Computed values

DFT (PBE) run on Cd2PbP2 (space group P-4m2) finished: formation energy from the elements = 0.12 eV/atom
DFT-LDA run on ZrTi2Ni2Si3 (space group Pm) (remark: doubtful: it includes the strain energy of another functional's geometry) finished: formation energy from the elements = -0.54 eV/atom
DFT (PBEsol) run on LaNaTa2O7 (space group I-4m2) finished: formation energy from the elements = -3.00 eV/atom
MACE-MPA-0 (machine-learned potential) run on Cs2Zn3N2Te (space group P6/mmm) finished: formation energy from the elements = -0.17 eV/atom
DFT-LDA run on InNa3O2 (space group Pmmm) finished: formation energy from the elements = -1.08 eV/atom
PW91 run on PbSn4Te5 (space group I4/mmm) (remark: doubtful: it includes the strain energy of another functional's geometry) finished: formation energy from the elements = -0.30 eV/atom
r2SCAN meta-GGA run on FeCoMn2B4 (space group Pm) (remark: doubtful: it includes the strain energy of another functional's geometry) finished: formation energy from the elements = -0.32 eV/atom
r2SCAN+rVV10 run on Nb4S7Se (space group Cm) (remark: doubtful: it includes the strain energy of another functional's geometry) finished: formation energy from the elements = -1.23 eV/atom
DFT (PBEsol) run on Ta2AsP (space group Imm2) finished: formation energy from the elements = -0.80 eV/atom
revPBE+D3 run on GaAlNP (space group Pmc21) (remark: doubtful: it includes the strain energy of another functional's geometry) finished: formation energy from the elements = -0.66 eV/atom
r2SCAN meta-GGA run on In2Ga2PSb3 (space group R3m) (remark: doubtful: it includes the strain energy of another functional's geometry) finished: formation energy from the elements = -0.25 eV/atom
PET-MAD-S 1.6 (machine-learned potential) run on BiSb3Se2Te4 (space group Imm2) finished: formation energy from the elements = -0.02 eV/atom
DFT (PBE) run on InGaAlSb3 (space group P3m1) finished: formation energy from the elements = -0.12 eV/atom
DFT (PBE) run on HfVN2 (space group P-6m2) finished: formation energy from the elements = -1.18 eV/atom
PBE+D3(BJ) run on Sr2N (space group R-3m) finished: formation energy from the elements = -0.60 eV/atom
r2SCAN meta-GGA run on La7Pd3 (space group P63mc) finished: formation energy from the elements = -0.54 eV/atom